DFT results

Task: estimate the r2SCAN ΔSCF on r2SCAN+rVV10 geometries result for a Co atom (in C11H10Co2O5; bonded to 4 C and Co, and to 2 Mo of the surface) of the adsorbed product of the step CCTBA → CO* + C11H10Co2O5* (CCTBA dissociates at its Co-C bond) on adsorbate-free Mo (110) facet (adsorbate coverage of 0.89 per nm²) (remark: not checked against measurements; the product may have lower forms; less sure for a transition metal in a compound).
Answer: core-level Co 2p3/2 binding-energy shift (relative to Co bonded to 5 C and Co in gaseous CCTBA, after adding the adsorbate-free surface's work function) -3.28 eV, initial-state part of the Co 2p3/2 shift (relative to Co bonded to 5 C and Co in gaseous CCTBA, after adding the adsorbate-free surface's work function) -0.77 eV and final-state (screening) part of the Co 2p3/2 shift (relative to Co bonded to 5 C and Co in gaseous CCTBA, after adding the adsorbate-free surface's work function) -2.51 eV

Q: What does PBEsol ΔSCF on r2SCAN+rVV10 geometries give for a surface Co atom (bonded to 9 Co, and to Ga of the adsorbate; level with the adsorbate-free surface's top heavy atom; one of 2 alike) beside intact adsorbed GaMe3 on bare Co(0001) (coverage 1.19 per nm²) (remark: its lab check passed, but had no case like this; at best metastable, as a reacted form is lower; about the mean of a spin-split line)?
A: The Co 2p3/2 BE shift from the substrate signal is -0.16 eV.